Simulation summary

- bare (0001) face of ruthenium, reaction Ru(cymene)(chd) → Ru(cymene)* + chd* (Ru(cymene)(chd) = (1,3-cyclohexadiene)(p-cymene)ruthenium) at a full inhibitor layer of acetylacetone (enol) (bound by Hacac → C5H7O2* + ½ H2; 2.5 per nm²), cell footprint 1.57 nm², gas pressure set to 10 Pa: transition-state theory on r2SCAN+rVV10 (remark: not checked against measurements; from a constrained structure, not a true saddle; its electronic state is in doubt; the final products' energy is unknown; the inhibitors move aside, over an unknown barrier; with estimated vibrations) base-10 logarithm of the per-site net rate in s⁻¹ at 150 °C, assuming no competing reactions -33.6, base-10 logarithm of the per-site net rate in s⁻¹ at 250 °C, assuming no competing reactions -27.7, base-10 logarithm of the per-site net rate in s⁻¹ at 350 °C, assuming no competing reactions -23.7
- InGaZnO4 (space group P2/m), N on O's site, Ga and Zn ordered in rows, charge 0, spin 1/2, on the O site with 2 Ga and 2 Zn at a mean 2.03 Å, about Cs symmetry, nucleus: O with 1 Zn at 2.00 Å and 3 In at 2.15 to 2.16 Å, 2.93 Å from the atom with the most spin: HSE06 smallest-magnitude principal value of the ¹⁷O hyperfine tensor -4.50 MHz, intermediate-magnitude principal value of the ¹⁷O hyperfine tensor -4.69 MHz, ¹⁷O HFC principal value Aii (greatest in magnitude) -16.7 MHz, core correction A1c to the ¹⁷O Fermi-contact hyperfine coupling 3.08 MHz
- reaction Ti(CH3CH(CH3)O)4* → Ti(CH3CH(CH3)O)3(CH3C(CH3)O)* + H* on N/Ti-terminated TiN(100): harmonic transition-state theory on RPBE//rev-vdW-DF2 (remark: the barrier may be too low, as DFT didn't follow the whole path) log10(kf/s⁻¹) at 200 °C -4.6, log10(kf/s⁻¹) at 300 °C -1.6, log10(kf/s⁻¹) at 400 °C 0.6, 300 °C reverse rate constant per site at unit coverages, log10(k/s⁻¹) 11.1, log10 of the reaction probability per incident gas molecule at 300 °C -22.2
- monoclinic HfO2(001) after amination, with 3.8 bridging NH2 and 3.8 bridging OH per nm², etch step *Hf + *OH + HF(g) + NH3(g) → *Hf-F + H2O(g) + NH3(g) (HF turning OH into H2O, with NH3 as the proton's relay), 1.06 nm^2 surface supercell: rev-vdW-DF2//r2SCAN+rVV10 (remark: not checked against measurements; other bonds change too; the surface is metastable, as it has a lower form) net reaction energy including product desorption, relative to the separated reactants -0.28 eV, reaction energy from the separated reactants to the adsorbed products, before desorption -1.61 eV, desorption energy of the two gaseous products together 1.33 eV
- a single Cu adatom on Cu(111) with Sn in a quarter of its top layer: r2SCAN+rVV10 (remark: this method missed its lab check on metal adatoms; the added element's arrangement is assumed) ΔE_ads from the free atom (negative = exothermic) -3.149 eV
- native copper oxide modeled as Cu2O(100) with 5.6 bridging OH nm⁻², reaction HfCp2Cl2 → Hf(C5H5)2Cl* + Cl* (HfCp2Cl2 = dichlorobis(cyclopentadienyl)hafnium), simulation cell cross-section 1.43 nm²: optB88-vdW//r2SCAN+rVV10 (remark: r2SCAN+rVV10 missed its lab check on barriers) activation energy from the adsorbed state 0.33 eV, ETS relative to the separated reactants -0.86 eV
- the gas-phase reaction HfCl4 + H2S → HfCl3(SH) + HCl: transition-state theory on ωB97M(2)//PBE0-D3(BJ) (remark: not checked against measurements; the barrier from the reactants' complex may be much higher) log10 of the pseudo-first-order rate constant in s⁻¹ at 100 Pa of co-reactant and 200 °C -4.5, log10 of the pseudo-first-order rate constant in s⁻¹ at 100 Pa of co-reactant and 300 °C -3.2, log10 of the pseudo-first-order rate constant in s⁻¹ at 100 Pa of co-reactant and 400 °C -2.2
- β-Si3N4(0001) with 6.0 OH and 6.0 NH per nm², reaction N-H* + RuO4 → N-RuO3(OH)*, 1.50 nm² cell, gas at 10 Pa: transition-state theory on rev-vdW-DF2//r2SCAN+rVV10 (remark: this method missed its lab check on sticking probabilities; a lower path may exist; the slab has a lower form; with estimated vibrations) log10 of the forward rate constant from the adsorbed state (s⁻¹) at 250 °C -8.5
- bond-breaking step CH3CH2OH* → CH3CHOH* + hydrogen adatom on rhodium (111) with a preadsorbed CO density of 9.9 nm⁻², cell cross-section 1.01 nm^2: harmonic transition-state theory on RPBE//rev-vdW-DF2 (remark: the barrier may be too high, as the path starts above the reactants' lowest state; the barrier may be too low, as DFT didn't follow the whole path; the reactant is unbound in this method, so this means little) log10(kf/s⁻¹) at 200 °C 7.0, log10(kf/s⁻¹) at 300 °C 8.0, log10(kf/s⁻¹) at 400 °C 8.7
- amorphous SiO2 surface with an OH density of 4.1 nm⁻², reaction [C2H5O]* + MoO2Cl2 → Cl* + [C2H5O]MoO2Cl at a full inhibitor layer of ethanol (bound by EtOH + OH* → C2H5O* + H2O; 3.4 per nm²), less one molecule per cell,, simulation cell cross-section 1.45 nm²: ωB97M-V//r2SCAN+rVV10 (remark: not checked against measurements; one patch of a glass that a learned potential made; the slab has a lower form) ETS relative to the separated reactants 0.41 eV, activation energy from the adsorbed state 1.12 eV, energy change of reaction from isolated reactants to adsorbed products -0.01 eV, energy of the separated products relative to the separated reactants 0.48 eV
- t-phase Hf0.5Zr0.5O2 (space group P42/nmc) with 6.25 cation% Ge, Hf15Zr15Ge2O64 SQS supercell, one configuration, matched to the polar phase's (111) plane at 0% biaxial strain, own lowest-energy orientation: r2SCAN+rVV10 (remark: this method missed its lab check) average clamped static dielectric constant 50.0, strain-clamped static relative permittivity normal to the film, c axis at about 55° to the normal 49.3, lowest principal static κ at fixed strain 18.6, intermediate principal value of the clamped static dielectric tensor 61.5, highest principal static relative permittivity at constant strain 69.9
- zincblende SiGe (space group F-43m, no. 216), point defect Mn_i, ordered alloy, total magnetic moment 4 μB for q = +1 and 3 μB for q = 0: DD-r2SCAN (remark: the spin is unsure; such values missed their lab check) Franck–Condon energy EFC in final charge state +1, from the ground-state geometry of initial charge state 0 0.10 eV, Huang–Rhys factor S for relaxation in charge state +1 from the geometry of charge state 0 5.7, energy of the effective phonon mode at charge +1, 1D configuration coordinate for the +1/0 transition 17 meV, Franck–Condon energy EFC in final charge state 0, from the ground-state geometry of initial charge state +1 0.10 eV, Huang–Rhys factor S for relaxation in charge state 0 from the geometry of charge state +1 5.4, energy of the effective phonon mode at charge 0, 1D configuration coordinate for the +1/0 transition 18 meV
- homogeneous gas-phase ligand metathesis TaF5 + SiH3N(CH3)2 → Ta(N(CH3)2)F4 + SiH3F: PBE0-D3(BJ)//ωB97X-D3(BJ) (remark: not checked against measurements) ΔH_rxn at 298 K -27.3 kJ/mol
- amorphous oxide with a metal composition of In:Ga:Zn = 3:1:2, O atom (bonded to 3 In and 1 Zn; 3.92 Å from the defect) at an O vacancy holding two H (charge 0; as two H on metals; the missing O was bonded to 2 In, 1 Ga and 1 Zn; nearest metals In at 2.1 Å, In at 2.1 Å, Ga at 2.3 Å, Zn at 2.8 Å and Ga at 3.3 Å): HSE06 on r2SCAN geometries (remark: such values missed their lab check; a learned potential made the glass; includes a lasting rearrangement of the glass) ¹⁷O quadrupole coupling constant (C_Q) 1.60 MHz
- formation of [Hf(C2H3O2)(OH)5]²⁻ from [Hf(OH)6]²⁻ and C2H4O2 in aqueous solution with release of H2O, ligand, in any protonation state: acetate: r2SCAN-D4/SMD//B3LYP-D4 with 12 explicit outer waters (remark: not checked against measurements, and ωB97M-V/SMD's mean absolute error on binding constants is 1.8 log units; a structure keeps a stray imaginary mode) decimal logarithm of the equilibrium constant K at 25 °C 6.3
- Hf0.5Zr0.5O2 in the polar orthorhombic Pca2_1 structure doped with Ge at 6.25% of cation sites and containing uncompensated O vacancies at 3.12% of O sites, zero stress, single Hf15Zr15Ge2O62 SQS cell, homogeneous polarization switching with polar and spacer layers interchanged: r2SCAN+rVV10 saddle-point volume per cation site 33.70 Å^3, computed bandgap (at the transition state) 2.94 eV